{"formula": "wurtzite AlN", "sg": "P63mc", "case": "Hf on Al's site next to Zn on Al's site, charge -1, spin 1/2, about Cs symmetry, nucleus: Al with 4 N at 1.87 to 1.90 Å, 5.28 Å from the atom with the most spin", "xc": "HSE06", "remark": "rough, as it's sensitive to the k-mesh; the isotropic part lacks core polarization", "principal ²⁷Al hyperfine value (smallest in size) [MHz]": 18.9, "principal ²⁷Al hyperfine value (middle in size) [MHz]": 19.3, "principal ²⁷Al hyperfine value (largest in size) [MHz]": 21.8}
{"formula": "alpha-aluminium oxide", "sg": "R3̄c", "case": "Zr atom occupying an Al lattice site next to a N atom occupying an O lattice site, charge +1, spin 1/2, about C1 symmetry, nucleus: Al with 5 O at 1.86 to 2.00 Å and 1 N at 1.91 Å, 1.91 Å from the atom with the most spin", "xc": "HSE06", "remark": "the isotropic part lacks core polarization", "principal ²⁷Al hyperfine value (smallest in size) [MHz]": -18.0, "principal ²⁷Al hyperfine value (middle in size) [MHz]": -21.6, "principal ²⁷Al hyperfine value (largest in size) [MHz]": -21.8}